Relaxed structures from a DFT study of Be on Al's site next to Mg on Al's site in AlN (P63mc)

They can include metastable forms and reference structures, such as a clean host or a free molecule. Learned potentials proposed many of the starting structures, and made any amorphous part.

A periodic cell (Al148BeMgN150, net moment 2 μB), relaxed in HSE06:
300
Lattice="15.5237 0 0 -7.7618 13.4439 0 0 0 14.9044" pbc="T T T"
Al 0.004 1.794 0.002
Al 3.105 1.792 0
Al 6.207 1.793 -0.001
Al 1.549 4.476 0
Al 7.78 9.84 0
Al -4.646 9.858 0.002
Al -1.554 9.863 0.001
Al -6.207 12.544 -0.001
Al 6.238 12.573 0.034
N -0.002 1.79 1.899
N 3.103 1.793 1.898
N 6.208 1.793 1.898
N 9.311 1.796 1.894
N 12.42 1.792 1.894
N -1.552 4.48 1.895
N 1.551 4.479 1.898
N 4.656 4.483 1.897
N 7.761 4.479 1.897
N 10.867 4.479 1.897
N -3.104 7.169 1.897
N -0.001 7.168 1.894
N 3.103 7.174 1.899
N 6.212 7.169 1.898
N 9.316 7.168 1.897
N -4.653 9.86 1.901
N -1.555 9.86 1.9
N 1.545 9.857 1.897
N 7.771 9.859 1.904
N -6.208 12.548 1.898
N -0.005 12.549 1.895
N 6.219 12.547 1.911
N -3.106 12.55 1.896
N 4.663 9.871 2.014
N 3.107 12.55 2.147
Al 1.554 0.896 2.485
Al 4.656 0.898 2.483
Al 7.759 0.897 2.483
Al 13.972 0.901 2.495
Al 10.864 0.956 2.499
Al 0 3.586 2.484
Al 3.105 3.587 2.483
Al 6.207 3.587 2.482
Al 9.31 3.591 2.481
Al 12.422 3.59 2.479
Al -1.551 6.274 2.48
Al 1.554 6.276 2.48
Al 4.657 6.28 2.479
Al 7.761 6.274 2.48
Al 10.867 6.273 2.481
Al -3.104 8.961 2.485
Al -0.003 8.957 2.479
Al 3.107 8.969 2.495
Al 6.214 8.961 2.494
Al 9.319 8.96 2.485
Al 1.503 11.621 2.495
Al 4.709 11.624 2.539
Al 7.776 11.643 2.493
Al -4.655 11.651 2.484
Al -1.559 11.652 2.48
N 1.552 0.897 4.382
N 4.656 0.897 4.381
N 7.76 0.898 4.381
N 10.865 0.906 4.395
N 13.973 0.899 4.388
N -0.001 3.585 4.382
N 3.104 3.585 4.381
N 6.209 3.585 4.38
N 9.314 3.585 4.379
N 12.42 3.585 4.379
N -1.553 6.273 4.379
N 1.55 6.272 4.38
N 4.657 6.275 4.382
N 7.764 6.272 4.38
N 10.868 6.272 4.38
N -3.104 8.962 4.382
N -0.003 8.962 4.38
N 3.094 8.958 4.398
N 6.222 8.956 4.399
N 9.319 8.962 4.384
N -4.656 11.652 4.382
N -1.554 11.653 4.379
N 1.548 11.651 4.394
N 4.664 11.667 4.426
N 7.764 11.652 4.39
Al 0.004 1.796 4.971
Al 3.105 1.794 4.968
Al 6.206 1.795 4.967
Al 9.305 1.799 4.973
Al 12.425 1.799 4.976
Al -1.552 4.483 4.967
Al 1.552 4.482 4.966
Al 4.656 4.483 4.965
Al 7.76 4.482 4.966
Al 10.866 4.482 4.966
Al -3.105 7.169 4.967
Al -0.001 7.169 4.965
Al 3.103 7.167 4.97
Al 6.212 7.167 4.971
Al 9.315 7.169 4.966
Al 4.659 9.85 4.96
Al -4.655 9.859 4.968
Al -1.553 9.859 4.966
Al 1.549 9.85 4.976
Al 7.767 9.856 4.975
Al -6.205 12.549 4.971
Al -3.106 12.549 4.968
Al -0.009 12.552 4.971
Al 3.102 12.553 4.98
Al 6.221 12.556 4.989
N 0.001 1.794 6.868
N 3.104 1.793 6.866
N 6.207 1.794 6.865
N 9.31 1.795 6.867
N 12.42 1.795 6.869
N -1.553 4.482 6.865
N 1.551 4.481 6.864
N 4.656 4.48 6.863
N 7.761 4.481 6.864
N 10.866 4.481 6.864
N -3.105 7.17 6.865
N -0.002 7.17 6.863
N 3.103 7.168 6.868
N 6.21 7.168 6.869
N 9.315 7.169 6.864
N -4.656 9.86 6.866
N -1.554 9.86 6.864
N 1.549 9.859 6.87
N 4.657 9.858 6.865
N 7.765 9.86 6.872
N -6.207 12.55 6.867
N -3.106 12.549 6.865
N -0.005 12.551 6.865
N 3.101 12.551 6.875
N 6.213 12.552 6.881
Al 1.545 11.652 7.448
Al 1.554 0.897 7.454
Al 4.656 0.897 7.452
Al 7.758 0.898 7.453
Al 10.864 0.902 7.45
Al 13.973 0.902 7.456
Al 0 3.587 7.453
Al 3.104 3.586 7.451
Al 6.208 3.587 7.451
Al 9.312 3.589 7.452
Al 12.418 3.589 7.454
Al -1.553 6.275 7.452
Al 1.55 6.274 7.451
Al 4.657 6.272 7.45
Al 7.763 6.273 7.451
Al 10.866 6.274 7.452
Al -3.105 8.962 7.451
Al -0.004 8.961 7.451
Al 3.105 8.962 7.45
Al 6.209 8.962 7.451
Al 9.317 8.961 7.452
Al 4.657 11.648 7.45
Al -4.656 11.651 7.453
Al -1.556 11.651 7.452
Al 7.768 11.651 7.455
N 7.759 0.897 9.349
N 10.864 0.904 9.344
N 3.104 3.585 9.349
N 6.208 3.586 9.349
N 9.313 3.587 9.349
N 1.548 6.273 9.347
N 4.656 6.272 9.344
N 7.763 6.273 9.347
N 10.867 6.274 9.35
N -3.105 8.962 9.348
N -0.004 8.961 9.346
N 9.317 8.961 9.347
N -1.555 11.652 9.349
N 1.543 11.653 9.34
N 7.765 11.653 9.349
N 1.552 0.897 9.352
N 4.655 0.897 9.35
N 13.97 0.901 9.352
N -0.002 3.586 9.35
N 12.418 3.587 9.351
N -1.553 6.274 9.35
N 3.104 8.964 9.351
N 6.208 8.964 9.351
N -4.657 11.652 9.351
N 4.655 11.651 9.355
Al 0.001 1.795 9.937
Al 3.104 1.794 9.937
Al 6.206 1.795 9.936
Al 9.309 1.796 9.933
Al 12.416 1.796 9.934
Al -1.553 4.483 9.938
Al 1.552 4.483 9.936
Al 4.656 4.483 9.936
Al 7.76 4.483 9.936
Al 10.865 4.483 9.937
Al -3.105 7.171 9.937
Al -0.001 7.171 9.938
Al 3.104 7.167 9.93
Al 6.209 7.167 9.932
Al 9.314 7.17 9.937
Al -4.657 9.858 9.936
Al -1.554 9.859 9.936
Al 1.547 9.86 9.928
Al 4.656 9.855 9.942
Al 7.765 9.858 9.931
Al -6.208 12.548 9.939
Al -3.106 12.548 9.938
Al -0.005 12.548 9.935
Al 3.092 12.553 9.909
Al 6.215 12.551 9.92
N -0.001 1.792 11.834
N 3.103 1.793 11.835
N 6.206 1.794 11.833
N 9.309 1.794 11.83
N 12.416 1.79 11.834
N -1.555 4.479 11.836
N 1.55 4.479 11.832
N 4.655 4.481 11.834
N 7.762 4.479 11.833
N 10.865 4.479 11.835
N -3.105 7.17 11.834
N -0.001 7.172 11.836
N 3.103 7.163 11.819
N 6.209 7.163 11.822
N 9.314 7.17 11.835
N -4.655 9.859 11.832
N -1.555 9.861 11.832
N 1.541 9.868 11.818
N 7.772 9.864 11.821
N -6.211 12.548 11.838
N -3.106 12.549 11.836
N -0.004 12.55 11.833
N 3.085 12.559 11.8
N 6.213 12.552 11.821
N 4.655 9.865 11.859
Al 4.642 11.676 12.334
Al 1.552 0.896 12.421
Al 4.655 0.897 12.42
Al 7.757 0.898 12.419
Al 10.858 0.9 12.407
Al 13.972 0.898 12.412
Al -0.001 3.586 12.419
Al 3.104 3.587 12.42
Al 6.207 3.587 12.42
Al 9.312 3.584 12.421
Al 12.416 3.583 12.422
Al -1.553 6.274 12.422
Al 1.553 6.273 12.421
Al 4.656 6.278 12.419
Al 7.76 6.272 12.422
Al 10.866 6.273 12.421
Al -3.104 8.963 12.421
Al -0.002 8.967 12.423
Al 3.081 8.952 12.423
Al 6.23 8.954 12.427
Al 9.317 8.963 12.422
Al -4.656 11.65 12.42
Al 7.761 11.646 12.418
Al -1.553 11.651 12.422
Al 1.546 11.651 12.412
N 10.855 0.831 14.314
N 1.55 0.893 14.32
N 4.655 0.897 14.318
N 7.755 0.897 14.316
N 13.97 0.894 14.314
N -0.005 3.578 14.317
N 3.103 3.583 14.318
N 6.207 3.583 14.318
N 9.321 3.563 14.319
N 12.413 3.562 14.32
N -1.554 6.269 14.318
N 1.54 6.255 14.317
N 4.656 6.277 14.318
N 7.775 6.252 14.318
N 10.871 6.265 14.318
N 2.996 8.913 14.274
N 6.315 8.917 14.28
N -3.1 8.962 14.318
N -0.014 8.976 14.319
N 9.342 8.961 14.318
N 7.749 11.649 14.322
N -4.654 11.652 14.319
N -1.539 11.657 14.32
N 1.609 11.692 14.324
N 4.557 11.933 14.26
Be 3.011 12.597 14.498
Al 9.316 1.763 14.899
Al 12.397 1.756 14.898
Al -1.558 4.474 14.901
Al 4.656 4.487 14.902
Al 7.766 4.468 14.903
Al 10.866 4.472 14.902
Al -3.104 7.169 14.903
Al 0.001 7.176 14.898
Al 3.089 7.172 14.897
Al 6.225 7.17 14.896
Al 9.318 7.166 14.9
Mg 4.647 9.826 14.901
Al 1.557 9.877 14.894
Al -3.098 12.549 14.902
Al 0.028 12.552 14.898

A periodic cell (Al148BeMgN150, charge -1, net moment 1 μB), relaxed in HSE06:
300
Lattice="15.5237 0 0 -7.7618 13.4439 0 0 0 14.9044" pbc="T T T"
Al -0.001 1.792 0
Al 3.103 1.792 0.001
Al 6.208 1.791 0.002
Al 9.313 1.793 0.001
Al 12.418 1.795 -0.001
Al 1.551 4.481 0.001
Al 4.655 4.481 0.002
Al 3.103 7.17 0.002
Al 1.551 9.858 0.001
Al 4.656 9.859 0.001
Al -0.001 12.547 0.001
Al 3.104 12.548 0.001
Al 6.211 12.547 -0.001
N 0 1.793 1.898
N 3.104 1.793 1.899
N 6.209 1.792 1.898
N 9.314 1.792 1.897
N 12.419 1.793 1.897
N -1.553 4.481 1.895
N 1.552 4.481 1.899
N 4.655 4.481 1.897
N 7.761 4.484 1.895
N 10.867 4.481 1.883
N -3.105 7.171 1.882
N -0.001 7.17 1.896
N 3.103 7.171 1.898
N 6.211 7.169 1.895
N 9.312 7.169 1.885
N -4.657 9.859 1.882
N -1.553 9.859 1.897
N 1.552 9.859 1.899
N 4.656 9.859 1.897
N 7.762 9.86 1.883
N -6.21 12.548 1.895
N -3.105 12.548 1.896
N 0 12.548 1.899
N 3.104 12.548 1.898
N 6.21 12.548 1.897
Al 1.552 0.895 2.485
Al 4.657 0.896 2.486
Al 7.762 0.898 2.487
Al 10.867 0.898 2.485
Al 13.971 0.896 2.485
Al -0.002 3.586 2.485
Al 3.105 3.586 2.488
Al 6.211 3.587 2.485
Al 9.316 3.589 2.481
Al 12.416 3.588 2.483
Al -1.557 6.276 2.481
Al 1.551 6.275 2.486
Al 4.659 6.275 2.485
Al 7.764 6.275 2.498
Al 10.867 6.274 2.471
Al -3.109 8.96 2.479
Al -0.002 8.962 2.485
Al 3.106 8.962 2.487
Al 6.213 8.963 2.481
Al 9.314 8.964 2.471
Al -4.658 11.647 2.481
Al 7.762 11.648 2.483
Al -1.554 11.651 2.485
Al 1.552 11.652 2.486
Al 4.658 11.651 2.485
N 1.552 0.896 4.382
N 4.656 0.896 4.382
N 7.762 0.897 4.385
N 10.869 0.896 4.38
N 13.972 0.897 4.383
N 0 3.585 4.382
N 3.104 3.585 4.385
N 6.206 3.583 4.378
N 9.322 3.584 4.374
N 12.419 3.586 4.381
N -1.551 6.275 4.377
N 1.551 6.274 4.382
N 4.653 6.272 4.378
N 7.765 6.276 4.401
N 10.879 6.27 4.356
N -3.106 8.962 4.378
N 0 8.963 4.382
N 3.106 8.963 4.385
N 6.212 8.97 4.374
N 9.316 8.976 4.356
N -4.656 11.652 4.377
N -1.552 11.652 4.382
N 1.553 11.652 4.383
N 4.658 11.654 4.38
N 7.763 11.651 4.381
Al 0 1.793 4.969
Al 3.105 1.792 4.971
Al 6.208 1.794 4.974
Al 9.317 1.796 4.972
Al 12.419 1.796 4.97
Al -1.554 4.484 4.97
Al 1.552 4.482 4.971
Al 4.661 4.484 4.973
Al 7.765 4.471 4.989
Al 10.865 4.491 4.975
Al -3.108 7.168 4.975
Al -0.002 7.169 4.97
Al 3.105 7.169 4.974
Al 6.202 7.179 4.989
Al 9.339 7.185 4.968
Al -4.661 9.857 4.975
Al -1.556 9.857 4.969
Al 1.553 9.859 4.971
Al 4.661 9.861 4.972
Al 7.769 9.853 4.975
Al -6.209 12.545 4.97
Al -3.107 12.547 4.97
Al 0 12.549 4.971
Al 3.106 12.549 4.97
Al 6.212 12.547 4.97
N 9.439 7.243 6.81
N 0.001 1.793 6.867
N 3.102 1.792 6.869
N 6.198 1.774 6.871
N 9.328 1.773 6.867
N 12.423 1.795 6.869
N 7.766 4.369 6.856
N -1.55 4.481 6.867
N 1.55 4.48 6.869
N 4.655 4.481 6.872
N 10.869 4.49 6.872
N -3.08 7.171 6.868
N 0 7.17 6.867
N 3.083 7.17 6.871
N 6.114 7.23 6.856
N -4.644 9.88 6.868
N -1.548 9.862 6.864
N 1.551 9.861 6.868
N 4.646 9.881 6.867
N 7.77 9.857 6.872
N -3.105 12.548 6.867
N 0.001 12.546 6.868
N 3.106 12.549 6.867
N -6.209 12.551 6.867
N 6.213 12.55 6.869
Mg 7.805 6.299 7.406
Al 1.551 0.895 7.454
Al 4.653 0.891 7.456
Al 7.764 0.898 7.451
Al 10.873 0.893 7.454
Al 13.973 0.898 7.454
Al -0.002 3.585 7.454
Al 3.106 3.586 7.454
Al 6.216 3.574 7.452
Al 9.318 3.572 7.451
Al 12.414 3.594 7.456
Al -1.551 6.275 7.458
Al 1.545 6.273 7.456
Al 4.65 6.285 7.452
Al 10.867 6.302 7.486
Al 9.338 8.949 7.486
Al -3.105 8.963 7.452
Al -0.001 8.963 7.452
Al 3.106 8.964 7.451
Al 6.2 8.973 7.451
Al 7.766 11.643 7.456
Al -4.656 11.652 7.458
Al -1.553 11.651 7.452
Al 1.554 11.653 7.452
Al 4.657 11.659 7.454
N -3.098 8.967 9.348
N 1.551 0.895 9.353
N 4.655 0.894 9.355
N 7.763 0.896 9.352
N 10.871 0.894 9.353
N 13.971 0.897 9.353
N -0.002 3.585 9.353
N 3.106 3.586 9.354
N 6.214 3.589 9.359
N 9.321 3.574 9.354
N 12.411 3.593 9.354
N -1.558 6.277 9.356
N 1.549 6.274 9.355
N 4.663 6.277 9.359
N 10.827 6.309 9.374
N 9.324 8.911 9.374
N 0.002 8.964 9.351
N 3.105 8.964 9.352
N 6.203 8.975 9.354
N -4.658 11.646 9.356
N 7.765 11.641 9.354
N -1.551 11.653 9.351
N 1.554 11.653 9.352
N 4.657 11.657 9.353
N 7.839 6.319 9.602
Al -0.001 1.792 9.937
Al 3.103 1.792 9.937
Al 6.209 1.792 9.936
Al 9.32 1.79 9.937
Al 12.417 1.801 9.936
Al -1.56 4.486 9.935
Al 1.55 4.481 9.937
Al 4.661 4.484 9.939
Al 10.85 4.524 9.928
Al -3.139 7.171 9.929
Al -0.008 7.171 9.937
Al 3.103 7.171 9.936
Be 9.391 7.215 9.942
Al -4.674 9.829 9.929
Al 7.79 9.823 9.928
Al -1.556 9.857 9.934
Al 1.552 9.859 9.936
Al 4.657 9.866 9.937
Al -6.209 12.539 9.935
Al -3.108 12.541 9.937
Al -0.001 12.548 9.936
Al 3.106 12.549 9.938
Al 6.215 12.543 9.936
Al 7.783 4.451 9.959
Al 6.194 7.204 9.959
N 0 1.793 11.836
N 3.103 1.792 11.836
N 6.207 1.789 11.836
N 9.314 1.787 11.836
N 12.419 1.792 11.835
N -1.553 4.481 11.834
N 1.551 4.481 11.836
N 4.654 4.48 11.839
N 10.864 4.475 11.832
N -3.105 7.172 11.832
N -0.002 7.171 11.836
N 3.1 7.17 11.836
N 9.3 7.162 11.783
N -4.656 9.859 11.832
N -1.551 9.86 11.834
N 1.551 9.859 11.835
N 4.652 9.862 11.836
N 7.754 9.861 11.832
N -6.21 12.548 11.834
N -3.105 12.546 11.836
N -0.001 12.547 11.835
N 3.103 12.547 11.837
N 6.208 12.549 11.835
N 7.758 4.466 11.85
N 6.194 7.175 11.85
Al 1.551 0.894 12.42
Al 4.655 0.893 12.42
Al 7.761 0.895 12.42
Al 10.867 0.896 12.42
Al 13.97 0.896 12.419
Al -0.003 3.586 12.42
Al 3.102 3.584 12.421
Al 6.204 3.581 12.426
Al 9.319 3.581 12.422
Al 12.415 3.588 12.413
Al -1.56 6.276 12.414
Al 1.548 6.274 12.42
Al 4.65 6.272 12.426
Al 7.772 6.28 12.387
Al 10.846 6.279 12.373
Al 9.308 8.942 12.373
Al -3.108 8.961 12.412
Al -0.002 8.963 12.419
Al 3.103 8.963 12.42
Al 6.209 8.969 12.422
Al -4.66 11.645 12.414
Al -1.554 11.65 12.419
Al 7.762 11.647 12.413
Al 1.551 11.651 12.421
Al 4.657 11.653 12.42
N 1.551 0.896 14.319
N 4.656 0.896 14.319
N 7.761 0.895 14.319
N 10.866 0.896 14.319
N 13.971 0.896 14.318
N -0.001 3.585 14.319
N 3.102 3.584 14.319
N 6.206 3.583 14.322
N 9.312 3.582 14.318
N 12.419 3.584 14.313
N -1.553 6.273 14.314
N 1.551 6.273 14.319
N 4.653 6.272 14.322
N 7.758 6.272 14.301
N 10.861 6.275 14.294
N -3.103 8.964 14.311
N 0 8.963 14.318
N 3.103 8.963 14.319
N 6.205 8.963 14.318
N 9.312 8.958 14.294
N -4.659 11.652 14.314
N -1.553 11.651 14.318
N 1.551 11.651 14.319
N 4.656 11.652 14.319
N 7.761 11.653 14.313
Al -1.555 4.482 14.901
Al 7.761 4.486 14.899
Al 10.865 4.486 14.889
Al -3.112 7.169 14.887
Al -0.004 7.17 14.902
Al 6.213 7.167 14.899
Al 9.31 7.168 14.886
Al -4.662 9.854 14.887
Al -1.555 9.858 14.902
Al 7.765 9.856 14.889
Al -6.211 12.546 14.901
Al -3.107 12.545 14.902

A periodic cell (Al148BeMgN150, charge -2), relaxed in HSE06:
300
Lattice="15.5237 0 0 -7.7618 13.4439 0 0 0 14.9044" pbc="T T T"
Al 0.014 1.79 0.001
Be 6.174 1.81 0.012
Al 12.411 1.794 0.002
Al 7.742 4.45 0.001
Al -1.554 4.479 0.003
Al 1.553 4.484 0.005
Al 10.861 4.477 0.003
Al -3.106 7.174 0.002
Al 0.002 7.165 0.005
Al 3.108 7.164 0.001
Al 6.21 7.16 0
Al 9.308 7.158 0.004
Al 4.656 9.86 0.001
Al 3.101 12.555 0.002
Al 6.204 12.551 0.004
N -0.003 1.793 1.902
N 3.097 1.801 1.904
N 6.207 1.799 1.863
N 9.318 1.796 1.901
N 12.419 1.794 1.902
N -1.554 4.481 1.903
N 1.546 4.486 1.905
N 4.652 4.486 1.901
N 7.768 4.486 1.904
N 10.869 4.482 1.902
N -3.105 7.168 1.903
N 0 7.167 1.905
N 3.103 7.171 1.902
N 6.209 7.172 1.901
N 9.313 7.168 1.904
N -4.662 9.853 1.904
N -1.55 9.85 1.904
N 1.553 9.858 1.901
N 4.657 9.86 1.901
N 7.76 9.859 1.901
N -6.218 12.547 1.904
N 0.004 12.543 1.903
N 3.108 12.549 1.903
N 6.205 12.549 1.904
N -3.106 12.544 2.039
Al 7.729 0.909 2.435
Al 6.208 3.555 2.441
Al 1.563 0.896 2.476
Al 4.681 0.905 2.451
Al 10.858 0.899 2.479
Al 13.971 0.898 2.483
Al 0.001 3.584 2.484
Al 3.107 3.582 2.478
Al 9.309 3.582 2.478
Al 12.417 3.585 2.485
Al -1.554 6.275 2.485
Al 1.553 6.274 2.486
Al 4.658 6.267 2.478
Al 7.76 6.268 2.481
Al 10.865 6.274 2.484
Al -3.105 8.969 2.481
Al -0.002 8.965 2.483
Al 3.102 8.963 2.482
Al 6.21 8.962 2.482
Al 9.316 8.963 2.482
Al -4.649 11.658 2.488
Al -1.558 11.658 2.486
Al 1.545 11.658 2.477
Al 4.654 11.653 2.485
Al 7.764 11.654 2.483
N 1.548 0.896 4.383
N 4.655 0.916 4.386
N 7.763 0.897 4.367
N 10.869 0.896 4.381
N 13.969 0.897 4.385
N -0.002 3.586 4.385
N 3.1 3.592 4.382
N 6.21 3.592 4.368
N 9.317 3.587 4.381
N 12.419 3.586 4.385
N -1.553 6.273 4.386
N 1.552 6.275 4.386
N 4.656 6.278 4.381
N 7.761 6.277 4.383
N 10.866 6.273 4.385
N -3.106 8.961 4.386
N 0.003 8.958 4.385
N 3.105 8.963 4.384
N 6.208 8.963 4.384
N 9.31 8.959 4.385
N -4.678 11.64 4.4
N -1.536 11.639 4.398
N 1.558 11.65 4.382
N 4.657 11.651 4.386
N 7.755 11.651 4.385
Al 6.209 1.797 4.943
Al -3.105 12.554 4.918
Al 0.002 1.792 4.966
Al 3.109 1.794 4.957
Al 9.307 1.79 4.952
Al 12.416 1.792 4.968
Al -1.553 4.481 4.969
Al 1.554 4.481 4.967
Al 4.661 4.479 4.953
Al 7.757 4.479 4.954
Al 10.863 4.48 4.967
Al -3.106 7.172 4.967
Al 0 7.17 4.969
Al 3.106 7.17 4.967
Al 6.208 7.169 4.966
Al 9.311 7.169 4.967
Al -4.661 9.859 4.969
Al -1.551 9.86 4.969
Al 1.552 9.861 4.965
Al 4.656 9.859 4.968
Al 7.761 9.859 4.967
Al -6.212 12.548 4.968
Al 3.103 12.549 4.965
Al 6.208 12.548 4.968
Al 0.001 12.553 4.955
N -3.106 12.548 6.84
N -0.003 1.794 6.865
N 3.1 1.796 6.86
N 6.212 1.796 6.851
N 9.316 1.794 6.855
N 12.418 1.793 6.867
N -1.553 4.481 6.869
N 1.55 4.483 6.867
N 4.656 4.484 6.856
N 7.763 4.483 6.857
N 10.866 4.481 6.867
N -3.105 7.167 6.866
N 0 7.169 6.868
N 3.105 7.171 6.868
N 6.209 7.171 6.867
N 9.313 7.169 6.867
N -4.659 9.855 6.869
N -1.552 9.855 6.869
N 1.553 9.859 6.865
N 4.657 9.859 6.868
N 7.76 9.859 6.867
N -6.214 12.549 6.868
N 0.004 12.549 6.859
N 3.105 12.549 6.865
N 6.207 12.549 6.868
Al 1.554 0.899 7.449
Al 4.659 0.893 7.432
Al 7.76 0.899 7.438
Al 3.108 3.584 7.448
Al 6.209 3.584 7.44
Al 9.31 3.583 7.448
Al -4.65 11.657 7.442
Al -1.557 11.658 7.439
Al 1.549 11.654 7.45
Al 10.862 0.898 7.451
Al 13.971 0.897 7.454
Al 0.001 3.585 7.454
Al 12.417 3.585 7.454
Al -1.553 6.274 7.454
Al 1.553 6.273 7.454
Al 4.657 6.27 7.452
Al 7.761 6.27 7.452
Al 10.865 6.273 7.453
Al -3.105 8.963 7.451
Al 0 8.964 7.452
Al 3.103 8.963 7.455
Al 6.209 8.962 7.455
Al 9.314 8.962 7.453
Al 4.655 11.653 7.454
Al 7.762 11.652 7.453
N 1.552 0.899 9.343
N 4.657 0.895 9.329
N 7.764 0.899 9.329
N 10.864 0.898 9.349
N 3.107 3.587 9.344
N 6.209 3.589 9.332
N 9.312 3.584 9.347
N 7.761 6.272 9.349
N -3.105 8.96 9.344
N 0.002 8.962 9.347
N 9.311 8.961 9.349
N -4.654 11.655 9.343
N -1.555 11.655 9.34
N 1.553 11.652 9.346
N 7.76 11.651 9.349
N 13.971 0.898 9.352
N 0 3.585 9.351
N 12.418 3.585 9.352
N -1.553 6.274 9.351
N 1.553 6.274 9.351
N 4.657 6.272 9.351
N 10.866 6.273 9.351
N 3.104 8.963 9.353
N 6.209 8.962 9.353
N 4.656 11.652 9.351
Al 0.004 1.791 9.942
Al 3.113 1.79 9.938
Al 6.21 1.792 9.928
Al 9.304 1.79 9.944
Al 12.415 1.791 9.941
Al -1.552 4.481 9.94
Al 1.557 4.479 9.939
Al 4.663 4.474 9.945
Al 7.754 4.475 9.944
Al 10.861 4.479 9.94
Al -3.106 7.172 9.94
Al 0 7.172 9.94
Al 3.106 7.168 9.942
Al 6.209 7.167 9.942
Al 9.311 7.169 9.941
Al -4.656 9.863 9.934
Al -1.554 9.864 9.932
Al 1.55 9.863 9.942
Al 4.656 9.859 9.942
Al 7.763 9.86 9.942
Al 3.1 12.55 9.94
Al 6.21 12.548 9.941
Al -6.206 12.551 9.934
Al -0.003 12.557 9.937
Al -3.102 12.558 9.956
N 0 1.793 11.837
N 3.105 1.797 11.822
N 6.22 1.8 11.795
N 9.309 1.793 11.836
N 12.417 1.792 11.838
N -1.553 4.481 11.837
N 1.552 4.482 11.833
N 4.662 4.476 11.838
N 7.758 4.477 11.835
N 10.865 4.481 11.835
N -3.106 7.168 11.836
N 0 7.168 11.834
N 3.106 7.169 11.838
N 6.209 7.169 11.837
N 9.311 7.167 11.835
N -4.658 9.852 11.822
N -1.553 9.85 11.818
N 1.552 9.862 11.838
N 4.657 9.859 11.838
N 7.761 9.859 11.838
N 3.105 12.55 11.834
N 6.207 12.549 11.835
N -6.217 12.553 11.821
N 0.006 12.56 11.82
N -3.102 12.558 11.851
Al 1.568 0.897 12.428
Al 10.854 0.899 12.43
Al 13.972 0.897 12.426
Al 0.003 3.584 12.425
Al 3.11 3.579 12.432
Al 9.306 3.581 12.429
Al 12.416 3.585 12.424
Al -1.553 6.275 12.425
Al 1.553 6.272 12.426
Al 4.66 6.262 12.431
Al 7.759 6.262 12.43
Al 10.864 6.273 12.425
Al -3.104 8.97 12.423
Al -0.005 8.966 12.427
Al 3.102 8.963 12.427
Al 6.21 8.961 12.427
Al 9.318 8.963 12.428
Al -4.661 11.653 12.439
Al -1.539 11.651 12.437
Al 1.542 11.663 12.432
Al 4.654 11.655 12.426
Al 7.766 11.656 12.428
Al 4.685 0.931 12.481
Al 7.733 0.908 12.469
Al 6.21 3.554 12.473
N 1.563 0.903 14.323
N 7.723 0.92 14.34
N 10.86 0.904 14.325
N 13.97 0.901 14.324
N 4.724 1.076 14.311
N -0.004 3.587 14.322
N 3.086 3.614 14.321
N 6.222 3.563 14.343
N 9.32 3.588 14.321
N 12.419 3.586 14.321
N -1.554 6.27 14.323
N 1.55 6.274 14.322
N 4.657 6.268 14.325
N 7.761 6.265 14.324
N 10.868 6.27 14.322
N 0.012 8.938 14.321
N 9.303 8.94 14.323
N -3.104 8.958 14.32
N 3.105 8.961 14.323
N 6.207 8.959 14.323
N -4.758 11.594 14.286
N -1.437 11.58 14.28
N 1.571 11.657 14.323
N 4.655 11.654 14.322
N 7.738 11.654 14.323
Al 3.162 1.807 14.898
Al 9.263 1.787 14.901
Al 4.681 4.444 14.9
Al -4.667 9.867 14.9
Al -1.538 9.864 14.901
Al 1.546 9.867 14.902
Al 7.764 9.86 14.903
Al -6.206 12.541 14.9
Mg -3.077 12.598 14.89
Al -0.014 12.575 14.895
